Calculations on B2 RuAl (No. 221) with SCAN yield a D(E) averaged from about 0.2 eV below to about 0.2 eV above EF of 0.735 states/eV per atom and an average electron speed at the Fermi level of 6.004 10⁵ m/s.

Calculations on Ga₃N₂As (No. 44) with PBE+D4 yield a D(E) averaged from about 0.2 eV below to about 0.2 eV above EF of 0.049 states/eV per atom.

Calculations on hcp Ir with TPSS yield a D(E) averaged from about 0.2 eV below to about 0.2 eV above EF of 1.187 states/eV per atom.

Calculations on RuIrSi₄ (ruthenium iridium silicide) (No. 123) (+2% biaxial strain in the (110) plane, other dimensions held) with DFT-PBE yield a D(E) averaged from about 0.2 eV below to about 0.2 eV above EF of 0.581 states/eV per atom and a direction-averaged in-plane stress σip (positive for tension) of 6.739 GPa.

Calculations on bcc Fe (+1.5% biaxial strain in the (001) plane) with DFT-PBE yield a D(E) averaged from about 0.2 eV below to about 0.2 eV above EF of 0.981 states/eV per atom, an average electron speed at the Fermi level of 3.875 10⁵ m/s, a spin polarization P close to the Fermi level of 45.33 %, a largest local magnetic moment (spin contribution) of 2.188 μ_B, a strain energy Es of 4.763 meV/atom and a direction-averaged in-plane stress σip (positive for tension) of 4.319 GPa. Measurements on unstrained Fe (α, Im-3m) find an ordered moment of 2.175 μB (for Fe, 300 K, spin moment).

With r²SCAN+rVV10, we obtain for Mn₂CoPd intermetallic (No. 123) a D(E) averaged from about 0.2 eV below to about 0.2 eV above EF of 0.354 states/eV per atom, an average electron speed at the Fermi level of 4.885 10⁵ m/s, a spin polarization P close to the Fermi level of 41.71 % and a largest local magnetic moment (spin contribution) of 3.671 μ_B.

Calculations on ZrSi₃C₂Ge₂ (No. 160) (at 10 GPa) with rVV10 (remark: doubtful) yield a D(E) averaged from about 0.2 eV below to about 0.2 eV above EF of 0.351 states/eV per atom.

With DFT-PBE, we obtain for V2O5 (I4/mmm) (at 12 GPa) a D(E) averaged from about 0.2 eV below to about 0.2 eV above EF of 0.274 states/eV per atom.

Calculations on Eu₂OTe (No. 166) (+2.4% uniaxial strain along [11-20], other dimensions held) with DFT-PBE (remark: doubtful) yield a D(E) averaged from about 0.2 eV below to about 0.2 eV above EF of 0.558 states/eV per atom and a spin polarization P close to the Fermi level of 96.22 %.

Calculations on Cs₂Sn₂PtS₄ (cesium tin platinum sulfide) (No. 69) with DFT (r2SCAN) yield a D(E) averaged from about 0.2 eV below to about 0.2 eV above EF of 0.583 states/eV per atom.

Calculations on Mo₃NbC₃Si (No. 71) (on the lattice of Ta3NbC3Si) with DFT (r2SCAN) yield a D(E) averaged from about 0.2 eV below to about 0.2 eV above EF of 0.735 states/eV per atom.

Calculations on TaNbC₂ (tantalum niobium carbide) (No. 156) (on the lattice of TaNbN2) with DFT-PBE yield a D(E) averaged from about 0.2 eV below to about 0.2 eV above EF of 0.685 states/eV per atom.

Calculations on Ti₄CoAlN₂ (titanium cobalt aluminum nitride) (No. 187) (+1.5% uniaxial strain along [0001]) with WC yield a D(E) averaged from about 0.2 eV below to about 0.2 eV above EF of 0.759 states/eV per atom, a strain energy Es of 2.495 meV/atom and a σ_uniaxial (tensile > 0) of 4.274 GPa.

Calculations on rock-salt AlP with RPBE yield a D(E) averaged from about 0.2 eV below to about 0.2 eV above EF of 0.343 states/eV per atom, an average electron speed at the Fermi level of 6.300 10⁵ m/s, a Hill-averaged shear modulus GH of 51.23 GPa, a VRH Young's modulus of 131.0 GPa, an elastic tensor component C11 of 185.4 GPa and an elastic tensor component C12 of 55.40 GPa.

With DFT-PBE, we obtain for omega-Ti (+1% uniaxial strain along [11-20], other dimensions held) a D(E) averaged from about 0.2 eV below to about 0.2 eV above EF of 0.986 states/eV per atom, an average electron speed at the Fermi level of 2.142 10⁵ m/s, a strain energy Es of 1.019 meV/atom and a σ_uniaxial (tensile > 0) of 1.920 GPa.

Calculations on Cd (R-3m) with DFT-PBEsol yield a D(E) averaged from about 0.2 eV below to about 0.2 eV above EF of 0.359 states/eV per atom and an energy relative to hcp of 16.45 meV/atom.

With PBE+D3, we obtain for AgInO₂ (silver indium oxide) (No. 166) (on the lattice of NaInO2) (remark: doubtful) a D(E) averaged from about 0.2 eV below to about 0.2 eV above EF of 0.094 states/eV per atom.

Calculations on BaSrBi₆ intermetallic (No. 123) with WC (remark: doubtful) yield a D(E) averaged from about 0.2 eV below to about 0.2 eV above EF of 0.548 states/eV per atom.

Calculations on GeV₃C₃Sn (No. 156) with DFT (r2SCAN) yield a D(E) averaged from about 0.2 eV below to about 0.2 eV above EF of 0.593 states/eV per atom.

Calculations on AgCrSeTe (No. 160) (at 4 GPa) with DFT-PBEsol yield a D(E) averaged from about 0.2 eV below to about 0.2 eV above EF of 0.363 states/eV per atom, an average electron speed at the Fermi level of 3.533 10⁵ m/s, a spin polarization P close to the Fermi level of 71.46 % and a largest local magnetic moment (spin contribution) of 2.904 μ_B.

With GFN1-xTB (tight binding), we obtain for SnGe₉ (tin germanide) (No. 44) a D(E) averaged from about 0.2 eV below to about 0.2 eV above EF of 0.027 states/eV per atom, a Hill-averaged shear modulus GH of 31.50 GPa, a VRH Young's modulus of 82.04 GPa, a Hill-averaged Poisson ratio of 0.302, an empirically predicted hardness HV of 4.756 GPa and an aggregate compressional wave velocity VP of 4.654 km/s.

With DFT-PBEsol, we obtain for AlGa intermetallic (No. 62) (remark: doubtful) a D(E) averaged from about 0.2 eV below to about 0.2 eV above EF of 0.339 states/eV per atom.

With r²SCAN+SOC, we obtain for NiAs-type NiBi (+2% uniaxial strain along [0001]) a D(E) averaged from about 0.2 eV below to about 0.2 eV above EF of 0.648 states/eV per atom, an average electron speed at the Fermi level of 5.375 10⁵ m/s, a strain energy Es of 1.682 meV/atom and a σ_uniaxial (tensile > 0) of 1.406 GPa.

With optB86b-vdW, we obtain for Si₅Ge₃Sn₂ (No. 160) (-1.2% uniaxial strain along [0001]) a D(E) averaged from about 0.2 eV below to about 0.2 eV above EF of 0.038 states/eV per atom.